DFT results

We ran r2SCAN+U on manganese(III) arsenate (MnAsO4) (space group P21/c, monoclinic) (evaluated at temperature T = 300 K) and found that its lattice thermal conductivity is 3.4 W/(m K), its isotopically pure lattice thermal conductivity is 3.4 W/(m K), its lattice thermal conductivity in 100 nm grains is 2.7 W/(m K), its lattice thermal diffusivity is 1.4 mm²/s, its isochoric heat capacity is 2.46 MJ/(m³ K) and its heat capacity weighted anharmonic linewidth percent of frequency is 2.9. When the rubidium potassium rhenium oxide Rb3KRe2O9 (space group P63/mmc, hexagonal) is calculated with DFT (r2SCAN), the energy above hull is 0.0 meV/atom, the cohesive energy is 4.92 eV/atom, the density is 5.08 g/cm³ and the formation energy with spin-orbit coupling is -1.999 eV/atom. When electrons in ordered Mg0.75Zn0.25O (space group Cmmm, orthorhombic) is calculated with r2SCAN+SOC, the Seebeck coefficient at 300 K (doping 1e+18 per cm³) is -352 μV/K, the Seebeck coefficient at 300 K (doping 1e+19 per cm³) is -167 μV/K and the Seebeck coefficient at 300 K (doping 1e+20 per cm³) is -47 μV/K. We ran DFT (r2SCAN) on the sodium platinum oxide Na2PtO3 (space group Fddd, orthorhombic) (remark: without LO-TO splitting) and found that its highest zone-center phonon frequency is 587 cm-1. We ran DFT (r2SCAN) on the calcium chromium nitride Ca2CrN3 (space group P-1, triclinic) and found that its rms displacement at 298 K (N, a) is 0.099 Å, its rms displacement at 298 K (N, b) is 0.088 Å and its rms displacement at 298 K (N, c) is 0.084 Å. We ran r2SCAN+SOC on electrons in tantalum pentoxide (Ta2O5) (space group C2, monoclinic) and found that its Seebeck coefficient at 600 K (doping 1e+18 per cm³) is -694 μV/K, its Seebeck coefficient at 600 K (doping 1e+19 per cm³) is -496 μV/K, its Seebeck coefficient at 600 K (doping 1e+20 per cm³) is -302 μV/K and its Seebeck coefficient at 600 K (doping 1e+21 per cm³) is -138 μV/K. When scheelite-type sodium pertechnetate is calculated with DFT (r2SCAN), the mean on site force constant (Na) is 27 N/m, the mean on site force constant (Tc) is 1111 N/m and the mean on site force constant (O) is 278 N/m. We ran r2SCAN+SOC on electrons in C16H16CdO10S (space group C2, monoclinic) (remark: The electrons are so heavy that they may hop rather than move in bands, which the calculation assumes) and found that its highest power factor over relaxation time (300 K) is 3.6 ×10¹⁰ W/(m K² s), its highest power factor over relaxation time (600 K) is 2.7 ×10¹⁰ W/(m K² s) and its highest power factor over relaxation time (900 K) is 2.2 ×10¹⁰ W/(m K² s). We ran DFT (r2SCAN) on NbCoGe (space group F-43m) (at 600 K) and found that its frequency below which heat is carried (50%) is 139 cm-1 and its frequency below which heat is carried (90%) is 222 cm-1. When the yttrium scandium sulfide Y3ScS6 (space group P21/m, monoclinic) (evaluated at temperature T = 600 K) is calculated with DFT (r2SCAN), the lattice thermal conductivity within one 100 nm grain (a) is 1.3 W/(m K), the lattice thermal conductivity within one 100 nm grain (b) is 2.0 W/(m K) and the lattice thermal conductivity within one 100 nm grain (c) is 1.3 W/(m K). When the lanthanum silver gallium selenide La2AgGaSe5 (space group Cmc21, orthorhombic) is calculated with r2SCAN+rVV10, the rms displacement at 298 K (Ga, a) is 0.094 Å, the rms displacement at 298 K (Ga, b) is 0.115 Å, the rms displacement at 298 K (Ga, c) is 0.095 Å, the rms displacement at 298 K (Se, a) is 0.099 Å, the rms displacement at 298 K (Se, b) is 0.105 Å and the rms displacement at 298 K (Se, c) is 0.100 Å. When the hafnium titanium tin oxide HfTiSnO6 (space group P42nm, tetragonal) (evaluated at temperature T = 300 K) is calculated with DFT (r2SCAN), the lattice thermal conductivity is 8.2 W/(m K), the isotopically pure lattice thermal conductivity is 8.2 W/(m K), the lattice thermal conductivity in 100 nm grains is 5.2 W/(m K), the lattice thermal diffusivity is 3.0 mm²/s, the isochoric heat capacity is 2.68 MJ/(m³ K) and the heat capacity weighted anharmonic linewidth percent of frequency is 2.2.